Relaxed structures from a DFT study of a regular O atom (as a self-trapping site) near the interface of amorphous Al2O3 on amorphous InGa3Zn2O8

They can include metastable forms and reference structures, such as a clean host or a free molecule. Learned potentials proposed many of the starting structures, and made any amorphous part.

A periodic cell (Al52Ga30In10O158Zn20, charge +1, net moment 1 μB), relaxed in r2SCAN:
270
Lattice="11 0 0 0 11 0 0 0 25.3497" pbc="T T T"
O 7.86 9.384 0.212
Ga 8.32 3.92 0.281
O 0.279 9.913 0.281
In 2.503 3.905 0.432
O 5.566 7.182 0.632
Zn 7.548 0.334 0.67
Zn 3.6 0.68 0.702
Ga 9.577 9.101 0.933
Ga 5.524 5.247 0.968
Ga 3.42 7.345 1.022
O 8.93 5.494 1.118
O 5.804 3.225 1.201
O 3.666 5.471 1.159
O 1.504 7.735 1.204
In 10.977 6.198 1.263
O 8.99 2.843 1.629
O 2.998 2.3 1.677
Zn 10.933 2.874 1.721
O 3.288 10.088 1.72
O 0.361 0.993 1.779
Zn 1.431 9.715 1.913
O 8.979 10.569 2.118
O 6.27 0.369 2.159
O 0.786 4.476 2.323
O 9.852 7.8 2.326
Ga 6.036 2.11 2.612
O 5.997 5.542 2.794
Zn 8.281 6.405 2.761
O 3.932 7.814 2.786
O 7.236 8.018 3.039
Ga 10.271 0.38 3.172
Zn 8.713 3.661 3.32
Ga 5.618 7.31 3.377
Ga 3.844 9.86 3.448
In 7.28 10.03 3.449
Ga 2.824 2.019 3.46
O 0.366 9.835 3.603
O 7.272 2.455 3.94
O 4.646 2.552 3.857
Zn 4.77 4.589 3.901
O 0.935 6.723 3.866
Ga 10.694 8.076 3.964
O 2.857 0.344 4.117
Ga 1.266 4.818 4.081
O 9.998 1.885 4.271
O 8.709 5.257 4.299
Zn 2.775 7.145 4.331
O 5.418 9.754 4.382
O 1.754 2.957 4.576
O 3.105 5.227 4.673
O 8.671 10.691 4.901
O 2.951 8.919 5.037
Zn 1.599 10.354 5.132
Ga 8.302 1.526 5.213
O 5.174 7.23 5.19
Ga 5.487 2.457 5.559
O 5.899 4.27 5.61
O 10.014 8 5.636
O 0.516 4.703 5.824
Zn 10.695 2.914 5.876
Ga 4.615 8.861 5.986
O 6.645 1.141 6.103
In 7.801 5.006 6.214
Zn 4.79 5.85 6.413
O 8.745 2.875 6.493
In 2.432 3.859 6.537
Zn 10.743 6.332 6.594
O 4.046 2.441 6.73
In 9.118 9.583 6.684
O 0.54 10.299 6.683
O 4.53 10.457 6.993
O 7.084 9.168 7.197
O 0.95 2.452 7.437
Ga 6.31 10.816 7.392
O 9.187 5.744 7.49
O 1.334 7.064 7.459
O 6.308 6.009 7.649
O 3.626 5.095 7.745
Zn 1.5 0.578 7.772
O 4.209 8.056 7.793
Ga 0.847 8.752 7.768
O 8.848 0.262 8.061
Ga 4.441 1.926 8.445
In 8.035 2.223 8.475
O 10.109 8.874 8.483
O 6.125 1.178 8.696
Zn 2.885 6.713 8.693
Ga 3.856 9.797 8.678
In 6.181 7.827 8.772
O 3.146 0.751 8.903
Ga 5.454 4.834 8.947
O 2.017 9.559 8.886
O 7.13 4.001 9.094
Ga 0.369 2.739 9.21
Zn 8.778 5.13 9.255
O 9.648 3.222 9.52
O 5.493 9.713 9.617
O 0.249 0.875 9.705
O 4.508 3.302 9.658
O 1.625 3.96 9.798
Ga 9.596 10.916 9.762
Ga 9.507 7.91 9.924
O 4.861 6.304 9.958
O 7.783 7.323 9.98
Zn 1.906 0.058 10.374
O 10.067 6.232 10.369
O 8.213 0.987 10.549
Zn 6.302 0.24 10.561
O 2.107 6.949 10.597
Ga 3.087 3.353 10.812
O 9.811 9.476 10.992
In 0.768 5.413 11.15
O 3.001 9.814 11.311
O 2.454 1.769 11.525
In 9.137 2.574 11.646
Zn 7.866 6.301 11.73
Ga 4.456 6.36 11.758
Ga 2.207 8.299 11.883
O 5.321 1.03 12.047
O 0.002 3.515 11.973
O 3.527 4.68 12.035
O 8.238 4.453 12.144
O 6.099 6.882 12.412
Zn 3.678 0.179 12.512
O 10.296 1.083 12.823
Ga 1.074 1.573 12.795
Ga 9.869 9.103 12.841
O 3.506 7.469 12.957
O 8.524 7.826 12.965
O 0.653 8.332 12.996
O 0.634 5.641 13.273
Ga 6.187 1.868 13.395
O 1.968 0.08 13.49
Ga 6.761 8.233 13.525
O 8.033 2.113 13.617
O 5.993 3.681 13.652
Al 0.072 4.05 13.687
Zn 4.11 4.126 13.757
Al 7.833 4.082 13.825
O 6.588 10.028 13.761
O 1.301 2.848 14.074
Al 0.723 7.054 14.267
O 9.74 10.019 14.432
Ga 9.461 0.937 14.577
O 9.563 4.025 14.595
O 7.518 5.597 14.789
Al 3.76 7.49 14.785
O 4.224 5.698 15.005
O 5.532 1.357 15.106
O 5.781 7.611 15.076
O 3.377 9.293 15.067
Al 2.016 10.473 15.115
O 2.115 6.787 15.261
O 10.363 7.279 15.332
Al 6.503 10.843 15.293
O 3.319 3.418 15.498
Al 5.896 5.783 15.61
Al 8.801 6.49 15.719
Al 1.491 2.498 15.842
O 8.096 0.363 15.9
O 10.571 1.889 15.897
Al 2.58 5.121 15.873
Al 9.982 8.993 15.939
O 2.338 0.936 16.042
O 0.717 9.652 16.044
O 0.886 4.273 16.116
O 8.295 8.212 16.077
Al 4.826 2.69 16.16
Al 9.887 3.568 16.384
O 5.861 4.118 16.465
O 5.771 9.811 16.499
Al 6.616 8.212 16.713
Al 4.102 9.367 16.69
O 8.17 2.87 16.938
O 9.047 5.183 16.93
O 4.125 7.665 17.026
O 6.729 6.374 17.169
Al 7.379 4.411 17.349
Al 8.07 1.211 17.459
O 2.718 5.305 17.618
O 4.404 1.953 17.669
O 2.997 10.191 17.678
O 1.636 2.52 17.799
Al 1.223 9.623 17.772
Al 2.782 1.024 17.923
Al 2.95 6.978 18.136
O 10.273 9.111 18.113
O 10.395 3.46 18.212
Al 1.249 4.342 18.211
O 1.497 7.963 18.247
O 6.636 0.625 18.31
O 6.924 8.552 18.439
O 9.444 0.8 18.499
Al 0.015 1.796 18.546
O 0.207 5.752 18.548
O 0.986 0.192 18.598
Al 9.558 5.073 18.918
Al 7.326 6.838 18.911
Al 10.834 7.443 18.944
O 7.581 4.782 19.073
O 9.07 6.876 19.073
Al 5.239 1.579 19.223
Al 6.482 10.091 19.32
Al 9.543 10.229 19.355
O 3.498 0.936 19.676
O 3.533 6.785 19.782
O 4.893 9.3 19.784
O 1.923 4.24 20.026
O 6.063 6.451 20.115
O 6.087 2.883 20.173
O 8.025 10.023 20.242
O 0.539 1.876 20.265
Al 1.071 0.139 20.482
Al 6.249 4.677 20.517
O 5.794 0.441 20.592
O 9.878 4.746 20.648
O 2.211 9.743 20.599
O 0.252 7.506 20.681
Al 4.895 7.718 20.655
Al 3.89 10.498 20.705
Al 2.987 5.45 20.784
O 10.512 10.324 20.797
Al 1.372 3.038 21.219
O 4.441 4.591 21.354
Al 0.121 5.835 21.523
Al 1.794 8.156 21.541
Al 6.69 1.742 21.55
O 6.324 8.59 21.665
O 1.875 6.234 21.912
O 3.652 8.197 21.907
Al 7.726 9.682 21.949
O 8.373 2.382 21.955
O 7.293 4.888 22.022
Al 8.976 4.232 22.093
O 1.101 0.396 22.282
O 2.751 2.468 22.25
O 0.453 3.958 22.385
O 3.995 10.954 22.5
Al 4.21 3.398 22.647
Al 10.714 10.215 22.623
O 7.097 0.15 22.788
O 9.86 5.991 22.806
O 9.18 9.095 22.764
O 5.702 2.471 22.854
O 0.886 8.829 23.047
Al 2.559 0.849 23.054
O 5.13 6.456 23.272
Al 6.677 5.776 23.425
Al 4.266 7.925 23.507
Al 5.45 10.852 23.541
Al 8.772 1.761 23.581
Al 9.343 7.479 23.555
O 10.069 0.574 23.918
O 9.328 3.618 23.942
O 7.655 7.145 24.004
Al 0.104 3.987 24.075
O 5.482 9.155 24.09
O 4.1 3.528 24.414
O 2.166 0.575 24.712
O 2.952 8.02 24.653
Al 5.749 2.624 24.764
O 6.692 4.615 24.813
Al 1.121 8.401 24.798
O 5.172 0.89 24.928
O 7.575 1.967 24.884
O 0.958 5.202 24.993
O 10.338 7.713 25
O 0.593 2.633 25.11
Al 6.657 8.211 25.058
Al 0.468 0.774 25.266

A periodic cell (Al52Ga30In10O158Zn20, charge +1, net moment 1 μB), relaxed in r2SCAN:
270
Lattice="11 0 0 0 11 0 0 0 25.3497" pbc="T T T"
Ga 8.368 3.903 0.216
O 7.869 9.383 0.228
O 0.279 9.912 0.287
In 2.495 3.904 0.455
Zn 7.578 0.346 0.748
Zn 3.588 0.68 0.699
O 5.596 7.176 0.734
Ga 9.58 9.096 0.949
Ga 5.527 5.223 0.978
Ga 3.419 7.334 1.027
O 8.949 5.462 1.143
O 5.757 3.19 1.211
O 3.669 5.463 1.179
O 1.503 7.733 1.216
In 10.978 6.19 1.269
O 8.966 2.818 1.599
O 2.967 2.287 1.686
Zn 10.911 2.868 1.703
O 3.287 10.089 1.722
O 0.343 0.989 1.766
Zn 1.431 9.726 1.918
O 8.973 10.56 2.143
O 6.26 0.352 2.186
O 0.788 4.457 2.321
O 9.851 7.796 2.338
Ga 6.015 2.095 2.626
O 6 5.504 2.811
Zn 8.288 6.405 2.76
O 3.919 7.815 2.794
O 7.239 8.003 3.085
Ga 10.274 0.381 3.176
Zn 8.679 3.676 3.269
Ga 5.611 7.282 3.345
Ga 2.807 2.011 3.47
Ga 3.839 9.852 3.451
In 7.27 10.014 3.484
O 0.363 9.834 3.607
O 4.63 2.54 3.873
O 7.268 2.458 3.933
Zn 4.757 4.577 3.913
O 0.933 6.712 3.865
Ga 10.698 8.071 3.97
O 2.845 0.334 4.12
Ga 1.256 4.808 4.083
O 9.998 1.878 4.272
O 8.716 5.244 4.294
Zn 2.776 7.134 4.338
O 5.403 9.769 4.405
O 1.739 2.947 4.59
O 3.093 5.212 4.682
O 8.661 10.694 4.921
O 2.936 8.911 5.045
Zn 1.592 10.347 5.138
Ga 8.3 1.537 5.206
O 5.154 7.225 5.173
Ga 5.472 2.455 5.573
O 5.896 4.263 5.624
O 10.03 8.008 5.649
O 0.513 4.705 5.832
Zn 10.701 2.909 5.867
Ga 4.604 8.855 5.983
O 6.644 1.15 6.108
In 7.808 5 6.203
Zn 4.801 5.855 6.414
O 8.746 2.879 6.492
In 2.43 3.869 6.544
Zn 10.746 6.335 6.603
O 4.034 2.438 6.744
In 9.124 9.591 6.694
O 0.548 10.305 6.7
O 4.523 10.455 6.999
O 7.089 9.176 7.21
O 0.949 2.458 7.444
Ga 6.302 10.819 7.384
O 9.182 5.75 7.487
O 1.334 7.062 7.48
O 6.315 6.013 7.652
Zn 1.513 0.591 7.77
O 3.638 5.097 7.751
O 4.213 8.056 7.793
Ga 0.853 8.754 7.779
O 8.857 0.272 8.07
Ga 4.44 1.929 8.458
In 8.031 2.228 8.467
O 10.113 8.878 8.488
O 6.123 1.175 8.699
Zn 2.896 6.718 8.696
Ga 3.857 9.796 8.684
In 6.184 7.831 8.772
O 3.143 0.753 8.915
Ga 5.454 4.839 8.947
O 2.023 9.551 8.906
O 7.128 4.002 9.107
Ga 0.367 2.745 9.215
Zn 8.775 5.135 9.249
O 9.643 3.226 9.518
O 5.486 9.708 9.633
O 0.248 0.886 9.726
O 4.511 3.305 9.668
O 1.627 3.968 9.797
Ga 9.596 10.929 9.77
Ga 9.505 7.914 9.922
O 4.865 6.311 9.962
O 7.782 7.327 9.988
Zn 1.902 0.063 10.38
O 10.072 6.237 10.364
Zn 6.299 0.24 10.563
O 8.208 0.991 10.561
O 2.133 6.958 10.615
Ga 3.088 3.366 10.816
O 9.804 9.482 10.993
In 0.778 5.429 11.14
O 3 9.834 11.329
O 2.454 1.787 11.54
In 9.127 2.587 11.639
Zn 7.853 6.309 11.732
Ga 4.443 6.383 11.758
Ga 2.213 8.316 11.896
O 5.322 1.04 12.05
O 10.994 3.531 11.959
O 3.521 4.698 12.039
O 8.235 4.465 12.158
O 6.091 6.894 12.42
Zn 3.672 0.202 12.522
O 10.293 1.115 12.836
Ga 1.073 1.599 12.807
Ga 9.862 9.11 12.835
O 3.505 7.486 12.978
O 8.523 7.829 12.977
O 0.651 8.35 12.999
O 0.627 5.657 13.266
Ga 6.184 1.879 13.396
O 1.96 0.103 13.501
Ga 6.757 8.244 13.53
O 8.029 2.132 13.63
O 5.986 3.69 13.67
Al 0.048 4.07 13.662
Al 7.828 4.091 13.836
Zn 4.108 4.158 13.759
O 6.593 10.04 13.769
O 1.281 2.887 14.085
Al 0.728 7.066 14.26
O 9.725 10.038 14.419
Ga 9.455 0.961 14.582
O 9.563 4.054 14.609
O 7.516 5.602 14.806
Al 3.762 7.514 14.814
O 4.227 5.718 15.021
O 5.532 1.368 15.108
O 5.8 7.625 15.092
O 3.385 9.323 15.074
Al 2.017 10.492 15.125
O 2.11 6.799 15.266
O 10.37 7.289 15.329
Al 6.506 10.856 15.299
O 3.312 3.442 15.501
Al 5.898 5.802 15.625
Al 8.81 6.494 15.713
Al 1.472 2.52 15.847
O 8.096 0.38 15.913
O 10.565 1.915 15.906
Al 2.585 5.141 15.885
Al 9.976 9.008 15.907
O 2.321 0.965 16.039
O 0.7 9.671 16.043
Al 4.827 2.712 16.148
O 8.309 8.217 16.088
O 0.885 4.294 16.174
Al 9.885 3.589 16.4
O 5.859 4.137 16.483
O 5.785 9.826 16.514
Al 6.633 8.228 16.73
Al 4.112 9.398 16.705
O 8.169 2.891 16.952
O 9.064 5.211 16.951
O 4.115 7.684 16.987
O 6.741 6.386 17.189
Al 7.385 4.439 17.358
Al 8.063 1.227 17.474
O 4.396 1.955 17.643
O 2.714 5.337 17.632
O 2.961 10.206 17.652
O 1.626 2.523 17.813
Al 1.207 9.636 17.769
Al 2.772 1.037 17.911
Al 2.972 7.015 18.132
O 10.27 9.107 18.128
O 10.387 3.471 18.239
Al 1.256 4.343 18.207
O 1.483 7.963 18.241
O 6.633 0.639 18.339
O 9.449 0.818 18.502
O 6.956 8.559 18.46
O 0.975 0.197 18.616
Al 0.015 1.807 18.565
O 0.212 5.733 18.669
Al 7.34 6.852 18.935
Al 10.826 7.443 18.888
Al 9.544 5.035 18.995
O 7.604 4.787 19.09
Al 5.225 1.584 19.191
O 9.095 6.87 19.15
Al 6.478 10.08 19.369
Al 9.543 10.249 19.359
O 3.49 0.968 19.659
O 4.836 9.362 19.68
O 3.579 6.841 19.757
O 1.962 4.228 20.007
O 6.037 2.926 20.135
O 6.055 6.452 20.094
O 0.535 1.886 20.292
O 8.045 10.09 20.252
Al 1.08 0.145 20.494
Al 6.215 4.713 20.521
O 5.774 0.474 20.621
O 2.242 9.769 20.615
O 9.824 4.642 20.733
Al 3.026 5.479 20.685
O 0.276 7.509 20.697
Al 5.004 7.839 20.663
Al 3.927 10.537 20.678
O 10.557 10.251 20.781
Al 1.424 3.038 21.218
O 4.411 4.618 21.37
Al 6.608 1.818 21.493
Al 0.067 5.718 21.585
Al 1.887 8.261 21.596
O 1.805 6.335 21.721
O 6.339 8.554 21.661
O 3.688 8.162 21.932
Al 7.684 9.559 21.914
O 8.297 2.305 21.977
O 7.232 4.87 22.041
Al 8.85 4.106 22.142
O 2.778 2.436 22.239
O 1.093 0.389 22.291
O 0.613 4.057 22.401
O 4.006 10.927 22.502
Al 10.706 10.184 22.622
Al 4.191 3.42 22.673
O 9.184 9.06 22.734
O 9.884 6.083 22.801
O 7.161 0.083 22.868
O 5.686 2.486 22.851
Al 2.568 0.826 23.058
O 0.913 8.834 23.055
Al 8.489 1.314 23.477
Al 6.645 5.767 23.47
O 5.057 6.346 23.451
Al 4.305 7.883 23.534
Al 9.31 7.49 23.593
Al 5.446 10.788 23.571
O 10.012 0.473 23.878
O 9.326 3.77 23.903
Al 0.091 3.991 24.066
O 7.641 7.114 24.07
O 5.448 9.131 24.189
O 4.075 3.504 24.432
O 2.944 7.989 24.649
O 2.149 0.569 24.712
Al 5.737 2.61 24.779
O 6.694 4.568 24.836
Al 1.124 8.396 24.817
O 5.152 0.881 24.912
O 7.571 1.919 24.869
O 0.965 5.19 25
O 10.338 7.722 25.017
O 0.54 2.611 25.078
Al 6.654 8.2 25.115
Al 0.441 0.766 25.248

A periodic cell (Al52Ga30In10O158Zn20, charge +2), relaxed in r2SCAN:
270
Lattice="11 0 0 0 11 0 0 0 25.3497" pbc="T T T"
Ga 8.362 3.871 0.211
O 7.873 9.375 0.23
O 0.286 9.896 0.286
In 2.508 3.889 0.425
Zn 7.575 0.331 0.724
Zn 3.599 0.671 0.693
O 5.588 7.156 0.675
Ga 9.588 9.085 0.939
Ga 5.533 5.207 0.971
Ga 3.413 7.313 1.029
O 8.93 5.443 1.147
O 5.78 3.191 1.211
O 3.673 5.445 1.185
O 1.505 7.715 1.218
In 10.973 6.176 1.253
O 8.997 2.811 1.6
O 2.979 2.286 1.681
Zn 10.944 2.861 1.698
O 3.293 10.096 1.744
O 0.364 0.978 1.767
Zn 1.439 9.709 1.911
O 8.987 10.551 2.139
O 6.271 0.347 2.181
O 0.766 4.468 2.348
O 9.857 7.78 2.336
Ga 6.033 2.089 2.623
O 5.997 5.511 2.805
Zn 8.288 6.398 2.752
O 3.933 7.803 2.794
O 7.235 7.999 3.041
Ga 10.289 0.374 3.167
Zn 8.701 3.666 3.261
Ga 5.618 7.281 3.36
Ga 2.81 2.01 3.461
Ga 3.851 9.87 3.466
In 7.287 10.007 3.465
O 0.375 9.823 3.609
O 4.638 2.532 3.866
O 7.282 2.458 3.932
Zn 4.751 4.558 3.883
O 0.945 6.715 3.901
Ga 10.699 8.068 3.968
O 2.854 0.347 4.146
Ga 1.258 4.821 4.099
O 10.011 1.859 4.282
O 8.72 5.239 4.284
Zn 2.776 7.153 4.329
O 5.423 9.758 4.402
O 1.765 2.975 4.587
O 3.13 5.239 4.735
O 8.655 10.68 4.923
O 2.967 8.917 5.053
Zn 1.598 10.339 5.142
Ga 8.302 1.523 5.203
O 5.21 7.237 5.198
Ga 5.465 2.442 5.571
O 5.878 4.256 5.61
O 10.026 7.992 5.647
Zn 10.702 2.893 5.867
O 0.51 4.7 5.852
Ga 4.635 8.871 5.998
O 6.648 1.151 6.117
In 7.794 4.958 6.169
Zn 4.759 5.847 6.367
O 8.747 2.878 6.486
In 2.424 3.851 6.563
Zn 10.736 6.331 6.604
In 9.115 9.574 6.69
O 0.543 10.294 6.697
O 4.034 2.441 6.751
O 4.544 10.462 7.014
O 7.08 9.158 7.211
O 0.943 2.453 7.445
Ga 6.328 10.819 7.408
O 9.146 5.756 7.461
O 1.329 7.052 7.478
O 6.279 6.011 7.607
O 3.653 5.107 7.748
Zn 1.491 0.58 7.783
O 4.216 8.056 7.796
Ga 0.846 8.749 7.781
O 8.825 0.258 8.063
Ga 4.438 1.912 8.459
In 8.032 2.231 8.465
O 10.104 8.87 8.484
O 6.128 1.184 8.71
Zn 2.897 6.743 8.706
Ga 3.858 9.801 8.694
In 6.184 7.829 8.785
O 3.138 0.741 8.912
Ga 5.403 4.834 8.927
O 2.022 9.536 8.906
O 7.112 4.045 9.018
Ga 0.355 2.75 9.22
Zn 8.776 5.163 9.258
O 9.629 3.243 9.508
O 5.501 9.71 9.632
O 0.238 0.881 9.702
O 4.502 3.298 9.663
O 1.632 3.962 9.785
Ga 9.583 10.925 9.763
O 4.866 6.312 9.946
O 7.805 7.244 9.944
Ga 9.512 7.909 9.933
O 10.133 6.239 10.305
Zn 1.896 0.064 10.384
O 8.208 1.006 10.547
Zn 6.301 0.245 10.577
O 2.179 6.949 10.628
Ga 3.081 3.349 10.821
O 9.78 9.48 10.989
In 0.801 5.426 11.149
O 3.008 9.831 11.315
O 2.441 1.771 11.529
In 9.135 2.58 11.651
Zn 7.811 6.307 11.746
Ga 4.402 6.389 11.743
Ga 2.209 8.327 11.904
O 5.312 1.051 12.044
O 10.993 3.535 11.953
O 3.51 4.691 12.03
O 8.227 4.468 12.134
O 6.058 6.924 12.385
Zn 3.682 0.186 12.528
O 10.294 1.099 12.828
Ga 1.075 1.575 12.814
Ga 9.85 9.108 12.841
O 8.496 7.838 12.947
O 3.49 7.487 12.984
O 0.637 8.34 12.983
O 0.64 5.652 13.265
Ga 6.181 1.885 13.393
O 1.967 0.082 13.496
Ga 6.734 8.256 13.519
O 8.029 2.132 13.612
O 5.989 3.7 13.645
Al 0.061 4.064 13.666
Al 7.83 4.094 13.825
Zn 4.109 4.156 13.756
O 6.579 10.052 13.755
O 1.291 2.872 14.073
Al 0.726 7.064 14.26
O 9.728 10.03 14.425
Ga 9.456 0.952 14.582
O 9.562 4.044 14.59
O 7.516 5.61 14.785
Al 3.757 7.509 14.817
O 4.223 5.716 15.013
O 5.529 1.374 15.101
O 5.791 7.625 15.078
O 3.385 9.317 15.075
Al 2.019 10.484 15.128
O 2.106 6.799 15.269
O 10.359 7.289 15.315
Al 6.5 10.86 15.293
O 3.312 3.437 15.496
Al 5.898 5.798 15.613
Al 8.802 6.498 15.714
Al 1.481 2.515 15.843
O 8.092 0.381 15.901
O 10.569 1.908 15.893
Al 2.582 5.138 15.881
Al 9.98 9.002 15.925
O 2.328 0.958 16.037
O 0.708 9.664 16.042
O 0.884 4.287 16.147
O 8.303 8.221 16.084
Al 4.822 2.708 16.153
Al 9.889 3.583 16.388
O 5.863 4.132 16.465
O 5.781 9.825 16.503
Al 6.627 8.228 16.718
Al 4.111 9.39 16.702
O 8.172 2.883 16.942
O 9.058 5.199 16.934
O 4.119 7.678 16.998
O 6.739 6.385 17.172
Al 7.383 4.426 17.348
Al 8.066 1.223 17.466
O 2.72 5.327 17.626
O 4.398 1.956 17.652
O 2.975 10.206 17.66
O 1.632 2.525 17.809
Al 1.213 9.63 17.771
Al 2.775 1.035 17.917
Al 2.969 7.001 18.14
O 10.274 9.111 18.118
O 10.392 3.468 18.226
Al 1.265 4.341 18.211
O 1.495 7.965 18.245
O 6.634 0.635 18.327
O 6.936 8.557 18.45
O 9.448 0.813 18.498
O 0.982 0.196 18.61
Al 0.016 1.805 18.563
O 0.213 5.741 18.61
Al 7.335 6.848 18.913
Al 10.837 7.452 18.931
Al 9.549 5.048 18.96
O 7.595 4.79 19.076
O 9.087 6.872 19.102
Al 5.23 1.581 19.199
Al 6.482 10.09 19.353
Al 9.548 10.242 19.353
O 3.501 0.954 19.668
O 4.851 9.354 19.707
O 3.572 6.824 19.776
O 1.957 4.249 20.022
O 6.048 2.927 20.133
O 6.066 6.461 20.101
O 8.043 10.054 20.242
O 0.547 1.883 20.283
Al 1.078 0.139 20.491
Al 6.244 4.711 20.513
O 5.806 0.473 20.62
O 2.228 9.746 20.614
O 9.852 4.697 20.691
O 0.271 7.489 20.677
Al 4.983 7.814 20.656
Al 3.901 10.516 20.687
Al 3.026 5.479 20.752
O 10.536 10.289 20.787
Al 1.407 3.043 21.221
O 4.447 4.619 21.387
Al 6.647 1.828 21.482
Al 0.117 5.789 21.551
Al 1.835 8.176 21.553
O 6.337 8.563 21.671
O 1.882 6.273 21.854
O 3.686 8.169 21.922
Al 7.705 9.579 21.919
O 8.33 2.337 21.971
O 7.266 4.878 22.032
Al 8.929 4.174 22.141
O 2.772 2.443 22.244
O 1.103 0.378 22.291
O 0.541 4.015 22.389
O 4.014 10.93 22.499
Al 10.717 10.173 22.614
Al 4.207 3.398 22.66
O 9.189 9.055 22.74
O 5.7 2.462 22.847
O 9.877 6.04 22.785
O 7.192 0.099 22.866
O 0.905 8.809 23.049
Al 2.572 0.825 23.055
O 5.09 6.394 23.426
Al 8.53 1.359 23.47
Al 6.673 5.76 23.456
Al 4.292 7.921 23.529
Al 5.467 10.818 23.55
Al 9.332 7.473 23.569
O 10.03 0.478 23.887
O 9.33 3.753 23.925
Al 0.096 3.976 24.065
O 7.66 7.11 24.056
O 5.472 9.147 24.157
O 4.1 3.507 24.422
O 2.162 0.558 24.712
O 2.956 8.004 24.665
Al 5.753 2.61 24.77
O 6.69 4.568 24.823
Al 1.128 8.384 24.804
O 5.171 0.88 24.918
O 7.585 1.928 24.873
O 0.97 5.175 25.003
O 10.342 7.699 25.012
O 0.567 2.604 25.084
Al 6.667 8.198 25.086
Al 0.451 0.755 25.241
